Simulation summary

At the HSE06 level, a defect pair of a carbon atom occupying a phosphorus lattice site and a carbon atom occupying a phosphorus lattice site in cubic indium phosphide (F-43m, cubic) shows a metastable double donor level (2+/+) above E_v of 0.99 eV and a metastable double donor level (2+/+) below E_c of 0.36 eV.
According to r2SCAN, a neutral vacancy on the oxygen sublattice in monoclinic SrTiGeO5 (P2_1/c, monoclinic) (site 4e at 0.05 0.18 0.58, O-rich) has a formation energy of the unrelaxed defect of 4.89 eV and a change in total magnetic moment of 0.0 μ_B.
According to r²SCAN+rVV10, the (010) face of orthorhombic Hg2BeTe3 (Cmc2_1, orthorhombic) (top layer Te, then Be) has a specific surface energy of 0.3 J m-2.
At the r²SCAN+rVV10 with HSE06 band edges level, Ca vacancy in BaCaMgAsP (Cmc21) (in the growth that favours it most) shows a defect formation enthalpy with the Fermi energy at midgap of 1.67 eV.
At the r2SCAN level, the (101) surface of Ba3Fe2O5Te (P4/mmm) (ending in half a plane of BaTe over O, from the bulk band edges) shows an electron affinity χ of 3.0 eV.
According to HSE06, the (010) face of orthorhombic BTO (BaTiO3) (Amm2, orthorhombic) (top layer half a layer of O, then BaTiO, from the bulk band edges) has an electron affinity χ of 3.2 eV. Experimentally, BaTiO3 (P4mm) has an electron affinity of 3.82 eV.
At the r²SCAN with HSE06 band edges level, a sulfur atom occupying an oxygen lattice site in smithsonite (zinc carbonate) (R-3c, rhombohedral) (remark: further charges may be stable) shows a donor level (+/0) above E_v of 1.25 eV and a donor level (+/0) below E_c of 4.57 eV.
According to r²SCAN with HSE06 band edges, a fluorine atom occupying an oxygen lattice site in rhombohedral Ba2CaC6O6N6 (R-3, rhombohedral) (in equilibrium with the phases into which the crystal would decompose) (remark: further charges may be stable) has a charge-state +1 formation energy (E_F at the VB maximum) of -0.59 eV, a charge-state 0 formation energy (E_F at the VB maximum) of 3.11 eV and a charge-state -1 formation energy (E_F at the VB maximum) of 6.68 eV.